Simulation summary

When tetragonal ordered InAs<sub>0.875</sub>Sb<sub>0.125</sub> in I-42m is calculated with r²SCAN, the unit-cell parameter a is 6.173 Å and the unit-cell edge length c is 24.59 Å. We ran r²SCAN on a substitutional Nb impurity at the Ta site (site 1 of 2) in trigonal K<sub>2</sub>NaTa<sub>3</sub>O<sub>9</sub> in P-3m1 (substituted fraction x = 1/6) and found that its unit-cell parameter a is 5.626 Å. When tetragonal Mg<sub>2</sub>Sc<sub>2</sub>Au<sub>3</sub>Zn in P-4m2 is calculated with r²SCAN, the unit-cell parameter a is 4.676 Å and the unit-cell edge length c is 6.640 Å. We ran r²SCAN on Mg substituting for In in Ag5In in R3m (1 in 4) and found that its unit-cell parameter a is 2.975 Å, its unit-cell edge length c is 42.45 Å, its avg. dopant–NN distance (12 neighbors) is 2.970 Å and its lattice volume change on a per-atom basis is -1.405 %. When rhombohedral CoCu<sub>5</sub>Sn<sub>6</sub> in R-3 is calculated with r²SCAN, the unit-cell parameter a is 7.069 Å, the unit-cell edge length c is 15.13 Å, the calculated density is 8.282 g/cm^3, the mean nearest-neighbour distance is 2.540 Å and the shortest interatomic contact is 2.479 Å. We ran r²SCAN on a substitutional Cl impurity at the S site in monoclinic K<sub>2</sub>Cd<sub>2</sub>STe<sub>2</sub> in C2/m (substituted fraction x = 1/4) and found that its unit-cell parameter a is 14.58 Å, its b is 4.694 Å, its unit-cell edge length c is 8.174 Å, its avg. dopant–NN distance (2 neighbors) is 2.757 Å and its lattice volume change on a per-atom basis is 1.274 %. When monoclinic Hg<sub>3</sub>Zn<sub>2</sub>Se<sub>2</sub>Te<sub>3</sub> in Cm is calculated with r²SCAN, the unit-cell parameter a is 14.63 Å, the b is 4.371 Å and the unit-cell edge length c is 10.78 Å. We ran r²SCAN on As substituting for Bi in Sc2BiS in R-3m (1 in 7) and found that its unit-cell parameter a is 3.900 Å, its unit-cell edge length c is 19.68 Å, its avg. dopant–NN distance (6 neighbors) is 2.754 Å and its lattice volume change on a per-atom basis is -1.514 %.